[r2SCAN+rVV10] ScPbPI2 (P-6m2): atomic volume = 39.3 Å³ per atom
[PBE+D3(BJ)] Al2NP (P3m1), at 20 GPa: atomic volume = 13.0 Å³ per atom
[LDA] MgHfSc2 (Pmm2), at 8 GPa: calculated energy band gap = 0.00 eV
[PBEsol] AgBiO2 (P4mm) (remark: doubtful): lattice parameter c = 3.660 Å